Computed values

| Compound | Case | Method | Remark | Result |
|---|---|---|---|---|
| (2×1) reconstruction of clean Si(001) | reaction SnCl2(g) → SnCl2* (addition to dangling bonds; the Sn atom bridges the two sites) at neighbouring atoms of two dimers in one row (bare Si and bare Si), simulation cell of area 2.36 nm² | r²SCAN+rVV10 | this method missed its lab check on barriers; no saddle was found | activation barrier (from the start of the path) 0.00 eV |
| otherwise clean Ge(001)-2×1 with one B atom as the first atom's dimer partner | reaction Cl* + H* → HCl(g) (recombinative desorption) at neighbouring atoms of two dimers in one row (Ge-Cl and Ge-H), surface supercell of 2.56 nm² | HSE06-D3(BJ)//r²SCAN+rVV10 | r2SCAN+rVV10 missed its lab check on barriers | activation barrier 1.72 eV; reverse barrier (from the adsorbed products) 0.23 eV; overall barrier (largest rise from any state to a later one, desorption included) 1.76 eV |
| methylated amorphous SiO2 with 2.8 × 10¹⁴ Si-CH3/cm² and 1.4 × 10¹⁴ OH/cm² (SiOCH model) | reaction O-H* + PH2(tBu) → O-PH(tBu)* + H2 (PH2(tBu) = (tert-butyl)phosphine), supercell area of 1.45 nm² | optB88-vdW//r²SCAN+rVV10 | r2SCAN+rVV10 missed its lab check on barriers; one patch of a glass that a learned potential made; the slab may have a lower form | activation barrier (from the adsorbed state) 2.76 eV; transition-state energy (relative to the separated reactants) 1.94 eV |
| Mo(110) clean surface | reaction Cl* + H* → HCl (ligand's removal by adsorbed hydrogen; following HCl → Cl* + H*), surface supercell of 1.12 nm² | r²SCAN+rVV10 | not checked against measurements; no saddle was found | activation barrier 3.11 eV |